First-principles data

Calculations on epsilon-NiIn (space group #191) with r2SCAN yield a resistivity–mean free path product along the worst axis of 32.6 ×10⁻¹⁶ Ω m².